Calculated properties

Zn4STe3 in No. 156 by DFT (r2SCAN) → theoretical VBM–CBM gap 0.91 eV
Na2TiTeO6 in No. 146, (0001) in-plane biaxial strain of -2.4%, no out-of-plane cell relaxation by rVV10 → theoretical VBM–CBM gap 3.02 eV